copper(II) hexafluorozirconate (CuZrF6) (P-1, no. 2) by HSE06 => total magnetic moment per atom 0.12 μB/atom
VFePdNi (P2/m) by PBEsol => total magnetic moment per atom 0.63 μB/atom